palladium at the Σ7 (111) twist boundary in face-centered cubic copper, 1.16 nm² per solute atom | RPBE (remark: only its sign in r2SCAN was checked against measurements) | Rice-Wang ΔW_sep per solute, most favorable free-surface site on either side of the fracture (< 0 embrittling): -0.15 eV
Bi at the Σ19 (116)[1-10] symmetric tilt grain boundary in bcc Mo, one solute atom per 0.61 nm² | r2SCAN (remark: only its sign was checked against measurements) | Rice-Wang ΔW_sep per solute, most favorable free-surface site on either side of the fracture (< 0 embrittling): -2.70 eV | ΔW_sep (solute at its lowest-energy fracture-surface site): -0.71 J m⁻²